Calculated properties

monoclinic HgCd2S3 in Cc
functional: a thermal average over PBEsol's bands (fitted to HSE06's, with spin-orbit coupling)
valence-band conductivity effective mass based on HSE06 bands: 0.761 m_e

CdSnP2 in I-42d, temperature: 300
functional: Boltzmann equation in PET-MAD, on a structure that the potential relaxed and DFT didn't
off-diagonal fraction κ_OD/κ_L at 300 K (phonon Boltzmann transport, MLFF): 1.00 %
four-phonon scattering rate normalized to the total rate for heat-carrying phonons at 300 K (BTE with MLP force constants): 17.0 %
κ-weighted median phonon MFP (MLIP, BTE, 300 K): 371.4 nm
lattice thermal conductivity κ_a at 300 K (Boltzmann transport, ML potential): 17.53 W/mK
κ_ph,b (300 K, MLIP + BTE): 17.53 W/mK
lattice thermal conductivity κ_L in the c direction at 300 K from the phonon BTE with a machine learning interatomic potential: 17.79 W/mK
measured: thermal conductivity 14 W/(m K) (chalcopyrite, 300 K)

cubic MgZn3S4 in P-43m, temperature: 300, grain: 20, mass of: Mg, mass: 65.4
functional: Boltzmann equation in r2SCAN, with Mg's mass set to 65.4
coherence fraction κ_C/(κ_P + κ_C) at 300 K from r2SCAN BTE calculations with one element's mass modified: 1.08 %
r2SCAN BTE 4ph share of heat-carrying phonon scattering at T = 300 K with mass substitution on one element: 18.9 %
mean free path Λ_50 at which the normalized cumulative κ_lat reaches 0.5 (r²SCAN BTE, one element's mass modified, T = 300 K): 304.8 nm
κ_ph,a (300 K, r2SCAN BTE, modified mass for one atomic species): 27.90 W/mK
b-axis lattice thermal conductivity at 300 K (BTE, r2SCAN) with the atomic mass of one element changed: 27.90 W/mK
κ_L along c at 300 K (r2SCAN BTE, mass of one atomic species changed): 27.90 W/mK

NaCd3O4 in Cmmm
functional: DFT (r2SCAN)
volume per atom: 12.7 Å³ per atom

Ga2V4O9 in P-3c1
functional: hybrid DFT (HSE06)
calculated smallest direct band-gap energy E_g,dir: 2.32 eV
calculated band gap with SOC: 2.32 eV

tetragonal MgHg3S4 in I-42m
functional: DFT (r2SCAN)
heat of formation: -0.56 eV per atom

SrCa(O2)2 in C2/m
functional: r2SCANh
net magnetic moment μ: 0.00 μB/atom

monoclinic BaMn2Ru4O11 in C2/c
functional: time-dependent r2SCAN
main EELS peak energy (TDDFT): 28.6 eV